DFT results

Compound	Symmetry	Theory	Result
tetragonal Ba4Ag2Zn	I4/mmm, No. 139	r²SCAN	electric field gradient Vzz at Ba 5.16 ×10²¹ V/m²; EFG asymmetry parameter η at the Ba site 0.21; magnitude of CQ(Ba) 29.4 MHz; Ba NQR frequency ν_NQR (highest line) 14.8 MHz; electric field gradient Vzz at Ag -2.21 ×10²¹ V/m²; EFG asymmetry parameter η at the Ag site 0.44
tetragonal K2CaMgAs2	P-4m2, No. 115	r2SCAN+rVV10	electric field gradient Vzz at K 0.38 ×10²¹ V/m²; EFG asymmetry parameter η at the K site 0.30; magnitude of CQ(K) 0.552 MHz; K NQR frequency ν_NQR (highest line) 0.280 MHz; electric field gradient Vzz at Ca 1.19 ×10²¹ V/m²; EFG asymmetry parameter η at the Ca site 0.00
SrAlGe3	I4mm	r²SCAN	electric field gradient Vzz at Sr -2.97 ×10²¹ V/m²; EFG asymmetry parameter η at the Sr site 0.00; magnitude of CQ(Sr) 21.9 MHz; Sr NQR frequency ν_NQR (highest line) 3.66 MHz; electric field gradient Vzz at Al -0.40 ×10²¹ V/m²; EFG asymmetry parameter η at the Al site 0.00
tetragonal CsAcMo2O7	P4/mmm, No. 123	r2SCAN+U	electric field gradient Vzz at Cs 1.22 ×10²¹ V/m²; EFG asymmetry parameter η at the Cs site 0.00; magnitude of CQ(Cs) 0.102 MHz; Cs NQR frequency ν_NQR (highest line) 0.022 MHz; electric field gradient Vzz at Ac -3.52 ×10²¹ V/m²; EFG asymmetry parameter η at the Ac site 0.00
rhombohedral PaOSeCl	R3m, No. 160	r2SCAN+rVV10	electric field gradient Vzz at Pa 62.4 ×10²¹ V/m²; EFG asymmetry parameter η at the Pa site 0.00; electric field gradient Vzz at O -2.89 ×10²¹ V/m²; EFG asymmetry parameter η at the O site 0.00; magnitude of CQ(O) 1.79 MHz; O NQR frequency ν_NQR (highest line) 0.536 MHz
triclinic MgMoO4·H2O	P-1, No. 2	r²SCAN	electric field gradient Vzz at Mg -0.196 ×10²¹ V/m²; EFG asymmetry parameter η at the Mg site 0.77; magnitude of CQ(Mg) 0.943 MHz; Mg NQR frequency ν_NQR (highest line) 0.259 MHz; electric field gradient Vzz at Mo 1.46 ×10²¹ V/m²; EFG asymmetry parameter η at the Mo site 0.33
KLiSe	P4/nmm	r²SCAN	electric field gradient Vzz at K 0.51 ×10²¹ V/m²; EFG asymmetry parameter η at the K site 0.00; magnitude of CQ(K) 0.747 MHz; K NQR frequency ν_NQR (highest line) 0.373 MHz; electric field gradient Vzz at Li 0.06 ×10²¹ V/m²; EFG asymmetry parameter η at the Li site 0.00
hexagonal SrLaPt2P2	P6_3/mmc, No. 194	r²SCAN	electric field gradient Vzz at Sr -3.89 ×10²¹ V/m²; EFG asymmetry parameter η at the Sr site 0.00; magnitude of CQ(Sr) 28.7 MHz; Sr NQR frequency ν_NQR (highest line) 4.78 MHz; electric field gradient Vzz at La -3.16 ×10²¹ V/m²; EFG asymmetry parameter η at the La site 0.00
orthorhombic Cs3MoF8	Cmc2_1, No. 36	r2SCAN+U	electric field gradient Vzz at Mo 21.1 ×10²¹ V/m²; EFG asymmetry parameter η at the Mo site 0.03; magnitude of CQ(Mo) 11.2 MHz; Mo NQR frequency ν_NQR (highest line) 3.37 MHz
Pd8Ga2Al	Immm	r²SCAN	electric field gradient Vzz at Ga 1.34 ×10²¹ V/m²; EFG asymmetry parameter η at the Ga site 0.16; magnitude of CQ(Ga) 5.55 MHz; Ga NQR frequency ν_NQR (highest line) 2.79 MHz; electric field gradient Vzz at Al 0.76 ×10²¹ V/m²; EFG asymmetry parameter η at the Al site 0.34
monoclinic Ti4Ni3Pd2	C2/m, No. 12	r²SCAN	electric field gradient Vzz at Pd -6.27 ×10²¹ V/m²; EFG asymmetry parameter η at the Pd site 0.88; magnitude of CQ(Pd) 100 MHz; Pd NQR frequency ν_NQR (highest line) 27.0 MHz
trigonal CsKCeF6	P-31c, No. 163	r²SCAN	electric field gradient Vzz at Cs 2.10 ×10²¹ V/m²; EFG asymmetry parameter η at the Cs site 0.00; magnitude of CQ(Cs) 0.174 MHz; Cs NQR frequency ν_NQR (highest line) 0.037 MHz; electric field gradient Vzz at K 1.66 ×10²¹ V/m²; EFG asymmetry parameter η at the K site 0.00